crystal, symmetry, functional, result
Ni(UO2)2(AsO4)2·12H2O, P-1, r2SCAN+U+rVV10, second-order elastic constant C44 9.5 GPa; second-order elastic constant C55 9.0 GPa; second-order elastic constant C66 11.0 GPa; second-order elastic constant C14 -2.9 GPa; second-order elastic constant C15 -2.7 GPa; second-order elastic constant C16 5.1 GPa
BrClP2Sr4, P2/m, r2SCAN+rVV10, second-order elastic constant C46 3.1 GPa
Ti3TaFe, C2/m, DFT (r2SCAN), second-order elastic constant C46 -12.6 GPa
C24H20N2O6, P-1, r2SCAN+rVV10, second-order elastic constant C44 7.3 GPa; second-order elastic constant C55 13.5 GPa; second-order elastic constant C66 7.2 GPa; second-order elastic constant C14 2.9 GPa; second-order elastic constant C15 -8.6 GPa; second-order elastic constant C16 -3.4 GPa
ordered RuAs0.5P1.5, Pm, DFT (r2SCAN), second-order elastic constant C11 389 GPa; second-order elastic constant C12 124 GPa; second-order elastic constant C13 115 GPa; second-order elastic constant C22 310 GPa; second-order elastic constant C23 44.5 GPa; second-order elastic constant C33 469 GPa
ordered Ta0.5Nb0.5O2, C2/m, DFT (r2SCAN), second-order elastic constant C46 -7.1 GPa
Mn2O8P2Sr, P-1, r2SCAN+U, second-order elastic constant C45 -5.7 GPa; second-order elastic constant C46 -3.7 GPa; second-order elastic constant C56 2.5 GPa
As2Sb2TiZr3, P3m1, DFT (r2SCAN), second-order elastic constant C11 166 GPa; second-order elastic constant C12 74.9 GPa; second-order elastic constant C13 87.9 GPa; second-order elastic constant C33 184 GPa; second-order elastic constant C44 106 GPa; second-order elastic constant C14 2.8 GPa
Au3BiCa4, I4/mmm, DFT (r2SCAN), second-order elastic constant C11 80.9 GPa; second-order elastic constant C12 39.4 GPa; second-order elastic constant C13 32.0 GPa; second-order elastic constant C33 86.3 GPa; second-order elastic constant C44 23.9 GPa; second-order elastic constant C66 28.2 GPa
MgCrO4·5H2O, P-1, r2SCAN+rVV10, second-order elastic constant C44 15.8 GPa; second-order elastic constant C55 23.1 GPa; second-order elastic constant C66 21.6 GPa; second-order elastic constant C14 -0.2 GPa; second-order elastic constant C15 -0.9 GPa; second-order elastic constant C16 1.8 GPa
CaS7Y4, Cm, DFT (r2SCAN), second-order elastic constant C11 121 GPa; second-order elastic constant C12 43.0 GPa; second-order elastic constant C13 54.1 GPa; second-order elastic constant C22 157 GPa; second-order elastic constant C23 41.1 GPa; second-order elastic constant C33 119 GPa
AuCrO4, P21/m, r2SCAN+U, second-order elastic constant C44 15.7 GPa; second-order elastic constant C55 12.8 GPa; second-order elastic constant C66 30.8 GPa; second-order elastic constant C15 1.4 GPa; second-order elastic constant C25 8.4 GPa; second-order elastic constant C35 11.0 GPa